HF adsorbed on the clean anatase TiO$_{2}$(101) surface, coverage 0.86 per nm², intact; HSE06-D3//r²SCAN+rVV10 (remark: not checked against measurements); electronic adsorption energy ΔE$_{ads}$, exothermic negative: -0.56 eV
pyridine adsorbed on a free monolayer of h-BN, coverage 0.74 per nm², intact; RPBE-D3//r²SCAN+rVV10 (remark: not checked against measurements); electronic adsorption energy ΔE$_{ads}$, exothermic negative: -0.40 eV
(CH$_{3}$)$_{3}$CNH$_{2}$ on N-terminated ε-TaN(10-11); optB88-vdW//rev-vdW-DF2 (remark: the same calculation in rev-vdW-DF2 missed its lab check); adsorbate binding energy (negative = attractive): -2.07 eV; ΔE$_{form}$ with CH$_{4}$, NH$_{3}$ and H$_{2}$ gases as the energy reference: 0.53 eV
NH$_{3}$ on the bare Cu$_{2}$O(111) surface, coverage 0.81 per nm², intact; RPBE-D3//r²SCAN+rVV10; electronic adsorption energy ΔE$_{ads}$, exothermic negative: -1.57 eV
H$_{2}$S adsorbate on Si(111) with a complete Si–CH$_{3}$ termination layer, coverage 0.87 per nm², intact; r²SCAN+rVV10 (remark: not checked against measurements); electronic adsorption energy ΔE$_{ads}$, exothermic negative: -0.14 eV
Ru(EtCp)2 adsorbed on Si0.5Ge0.5(100), with OH on each dimer's Si and H on its Ge, on alternate sides of the row, coverage 0.82 per nm², intact; rev-vdW-DF2//r²SCAN+rVV10 (remark: not checked against measurements; one random arrangement of the alloy); electronic adsorption energy ΔE$_{ads}$, exothermic negative: -0.87 eV
PH$_{3}$ on Cu(111); r²SCAN+rVV10//rev-vdW-DF2 (remark: the same calculation in rev-vdW-DF2 missed its lab check); adsorbate binding energy (negative = attractive): -1.00 eV
adsorbed CH$_{3}$CCH on Al/Sc-terminated Al$_{3}$Sc(111); RPBE//rev-vdW-DF2 (remark: the same calculation in rev-vdW-DF2 missed its lab check); adsorbate binding energy (negative = attractive): -1.42 eV; formation energy ΔE$_{f}$ with respect to gaseous CH$_{4}$ and H$_{2}$: 3.54 eV
Co(acac)3 on hydroxyl-terminated α-Al$_{2}$O$_{3}$(0001) with 15.3 nm⁻² bridging OH, coverage 0.73 per nm², intact; ωB97M-V//r²SCAN+rVV10 (remark: not checked against measurements); electronic adsorption energy ΔE$_{ads}$, exothermic negative: -0.98 eV
SiH$_{4}$ on Si-terminated C54 TiSi$_{2}$(111) with a preadsorbed chlorine density of 7.3 × 10¹⁴ atoms/cm², 1.36 nm² cell; RPBE//rev-vdW-DF2 (remark: the same calculation in rev-vdW-DF2 missed its lab check on clean surfaces; the surface itself rearranges; the layer rearranges into a lower form than its reference; may include a further rebuilding of the surface); adsorbate binding energy (negative = attractive): 0.15 eV
BH3 adsorbed on Mo(321); optB88-vdW//rev-vdW-DF2 (remark: the same calculation in rev-vdW-DF2 missed its lab check); adsorbate binding energy (negative = attractive): -2.64 eV
AlMe2(OiPr) adsorbed on bare monoclinic ZrO2(-111), coverage 0.75 per nm², intact; r²SCAN+rVV10 (remark: not checked against measurements; counts from the monomer, though the vapour can be largely dimers); electronic adsorption energy ΔE$_{ads}$, exothermic negative: -3.37 eV
CO/a-HfO$_{2}$ with 6.7 surface OH groups per nm², coverage 0.84 per nm², intact; ωB97M-V//r²SCAN+rVV10 (remark: not checked against measurements; one small patch, and a learned potential made the glass); electronic adsorption energy ΔE$_{ads}$, exothermic negative: -0.43 eV
GeH4 adsorbed on bare MgO(100), coverage 0.71 per nm², intact; rev-vdW-DF2//r²SCAN+rVV10 (remark: not checked against measurements); electronic adsorption energy ΔE$_{ads}$, exothermic negative: -0.22 eV
IrH(PF$_{3}$)$_{4}$ on P/Ir(111) at an P precoverage of 5.0 atoms/nm², 1.61 nm² cell; rev-vdW-DF2 (remark: this method missed its lab check on clean surfaces); adsorbate binding energy (negative = attractive): -0.57 eV
pyrrole adsorbed on β-Si3N4(0001) with 6.0 F and 6.0 NH per nm², coverage 0.67 per nm², intact; r²SCAN+rVV10 (remark: not checked against measurements); electronic adsorption energy ΔE$_{ads}$, exothermic negative: -0.46 eV